According to r²SCAN+rVV10, polar orthorhombic (Pca21) Hf0.75Zr0.25O2 with La on 12.5% of the cation sites and compensating vacancies on 3.12% of the O sites (stress-free, one quasi-random Hf21Zr7La4O62 cell, uniform polarization reversal with the polar and spacer layers swapping roles) (remark: not checked against measurements) has an energy of the reversed state relative to the start, with the dopants left in place of 87.1 meV per formula unit and a spontaneous polarization (half the charge switched along c) of 40.7 μC/cm².